Simulation summary

r²SCAN+rVV10 on rev-vdW-DF2 geometries gives an ordered monolayer of the alkyne C6H10 (Ge-H* + R-C≡CH → Ge-CH=CHR*, R = butyl) on Ge(111), with one H on each top Ge atom (4.81 molecules per nm², 2 per cell) (remark: not checked against measurements) a reaction energy per molecule (from the uncoated surface and the gas, negative if favourable) of -2.33 eV. LAK on r²SCAN geometries gives a Ga atom (bonded to 3 O and 1 H; to 4 O without the defect; 1.75 Å from the defect) at an O vacancy holding two H (charge +2; as one H on metal and a hydroxyl; the missing O was bonded to 3 Ga; nearest metals Ga at 1.9 Å, Ga at 2.0 Å, Ga at 2.4 Å, In at 3.3 Å and Ga at 3.3 Å) in amorphous indium gallium oxide with an atomic In:Ga ratio of 1:1 (remark: such values missed their lab check; a learned potential made the glass) a quadrupole coupling C_Q of ⁷¹Ga of 26.9 MHz. optB88-vdW//rev-vdW-DF2 predicts that the reaction Hf(HN(CH3)2)(N(CH3)2)(NH2)* → Hf(N(CH3)2)(NH2)* + HN(CH3)2* on Hf/N-terminated HfN(100) (remark: this method puts whole depositions too far uphill) has a reaction energy (each species adsorbed separately) of -0.15 eV. r²SCAN on r²SCAN+rVV10 geometries predicts that an O atom (in C6H15O3Ti; bonded to C and Ti; one of 2 alike) of the adsorbed product of the step O-H* + Ti(OEt)4 → O-Ti(OEt)3* + EtOH on OH-terminated anatase TiO2(001) (4.7 terminal OH nm⁻²) (surface coverage 0.78 nm⁻²) (remark: the real surface's full reconstruction is left out; the product may have lower forms) has a Bader charge of O (ground state) of -1.11 e, a Bader charge of O (with the core hole, counting its charge) of -0.68 e, an adsorbate's gain of Bader electrons with the core hole (which overstates the charge transfer) of 0.26 and a range of the initial-state O 1s shifts over the like atoms (highest less lowest) of 0.18 eV. PBEsol on HSE06 geometries gives sulfur replacing nitrogen next to a gallium vacancy defect (S_N–Vac_Ga) in wurtzite GaN (P63mc, hexagonal) (spin-1 center in the 0 charge state, symmetry close to C1) a net spin on all the Ga atoms of 0.02 electrons, a net spin on all the N atoms of 1.93 electrons and a net spin on all the S atoms of 0.05 electrons. r²SCAN+rVV10 predicts that the reaction Si-N + HCl → Si-Cl + H-N of one molecule with one Si-N bond in amorphous Hf2Si2O5N2 (at one 1.7 Å bond picked as typical, with the attacked Si bonded to 2 O and 2 N, and the leaving N to 3 Si at angles of 122° and 123° to the bond, in the product) (remark: a learned potential made the glass; other bonds change too; the molecule splits at another bond first) has a Bader charge of the attacked Si of 3.12 e, a Bader charge of the leaving N of -1.96 e, a Bader charge of the molecule's Cl of -0.77 e and a Bader charge of the transferred H of 0.47 e. r²SCAN on HSE06 geometries predicts that germanium replacing aluminum next to oxygen replacing nitrogen (Ge_Al–O_N) in wurtzite AlN (P63mc, hexagonal) (charge -1, spin 1/2, about C1 symmetry, nucleus: O with 3 Al at 1.77 to 1.84 Å, part of the defect, 2.59 Å from the atom with the most spin) (remark: this charge is never the stable one; in a test radical the isotropic part was over 25% off the all-electron value) has an isotropic ¹⁷O hyperfine coupling a of 1.83 MHz and an axial ¹⁷O hyperfine coupling b (A∥ = a + 2b) of -3.60 MHz. harmonic transition-state theory on r²SCAN+rVV10//rev-vdW-DF2 gives the reaction Pt(MeCp)* + O* → Pt(cyclo[C(CH2)CHCHCHCH])* + OH* on Pt(111) (remark: the same calculation in rev-vdW-DF2 missed its lab check on barriers; an adsorbate's ring lies on the surface, and has nearly left its metal; the barrier may be too low, as DFT didn't follow the whole path) a log10 of the backward rate constant in s⁻¹ (300 °C, per site at unit coverages) of 3.5. DD-r²SCAN predicts that germanium replacing hafnium (Ge_Hf) in hafnon (HfSiO4) (total magnetization (μB): 1 for q = +1, 0 for q = 0) has a transition level above valence band (+1/0) of 1.29 eV and a transition level below conduction band (+1/0) of 7.30 eV. r²SCAN+rVV10//rev-vdW-DF2 gives AlCl2I on Al/Cu-terminated θ-CuAl2(101) (remark: the same calculation in rev-vdW-DF2 missed its lab check) an adsorption energy (negative if bound) of -1.91 eV and a formation energy (against Al(s), HCl(g), HI(g) and H2(g)) of -4.93 eV. r²SCAN ΔSCF on r²SCAN+rVV10 geometries predicts that a Zn atom (in C2H5Zn; bonded to C, and to 2 O and Cu of the surface) of reacted ZnEt2 (split into C2H5Zn (on Cu and O) and C2H5O (with O from the slab, with no bond to the surface)) on clean Cu2O(111) (surface coverage 0.81 nm⁻²) (remark: not checked against measurements; another termination may be more stable; the surface is metastable, as it has a lower form; includes a rearrangement of the slab; other products may be lower) has a core-level Zn 2p3/2 binding-energy shift (relative to Zn bonded to 2 C in gaseous ZnEt2) of -1.43 eV, an initial-state part of the Zn 2p3/2 shift (relative to Zn bonded to 2 C in gaseous ZnEt2) of 0.29 eV and a final-state (screening) part of the Zn 2p3/2 shift (relative to Zn bonded to 2 C in gaseous ZnEt2) of -1.72 eV. LAK on r²SCAN geometries gives an O atom (bonded to 1 In and 2 Ga; 3.61 Å from the defect) at an O vacancy (charge +2; the missing O was bonded to 1 In and 2 Ga; nearest metals Ga at 2.5 Å, In at 2.7 Å, In at 3.4 Å, Ga at 3.6 Å and Ga at 3.7 Å) in amorphous indium gallium oxide with an atomic In:Ga ratio of 1:5 (remark: such values missed their lab check; a learned potential made the glass; includes a lasting rearrangement of the glass) a quadrupole coupling C_Q of ¹⁷O of 6.13 MHz. DFT-r2SCAN predicts that lithium at an interstitial site (Li_i) in Zr (P63/mmc, hexagonal) (remark: not checked against measurements) has a solution energy (against bulk Li) of 2.37 eV. rev-vdW-DF2 gives Si-terminated CoSi2(111) with 9.9 Cl per nm² preadsorbed plus a further adsorbed Cl atom (periodic surface cell of 1.12 square nanometres) (remark: the surface itself rearranges; the layer rearranges into a lower form than its reference; the layer has a lower arrangement that the search missed; may include a further rebuilding of the surface) a shortest bond from adsorbate Cl to surface Si of 2.10 Å. binary-encounter-Bethe (BEB) theory on G0W0 levels//ωB97X-D3(BJ) gives gaseous BF2Cl (name: chlorodifluoroborane) (remark: not checked against measurements) a total electron-impact ionization cross section at 15 eV of 0.274 Å², a total electron-impact ionization cross section at 20 eV of 1.35 Å², a total electron-impact ionization cross section at 30 eV of 3.52 Å², a total electron-impact ionization cross section at 50 eV of 5.70 Å², a total electron-impact ionization cross section at 70 eV of 6.46 Å² and a total electron-impact ionization cross section at 100 eV of 6.64 Å². RPBE predicts that the palladium–vacancy pair (Pd_Ti–Vac_Ti) in hcp Ti (ground-state configuration along the migration path) (remark: a rival form or path lies close; the same calculation in PBEsol missed its lab check) has a lowest principal value of the elastic dipole (positive if it expands the crystal) of -9.2 eV, a middle principal value of the elastic dipole (positive if it expands the crystal) of -7.3 eV and a highest principal value of the elastic dipole (positive if it expands the crystal) of -4.4 eV.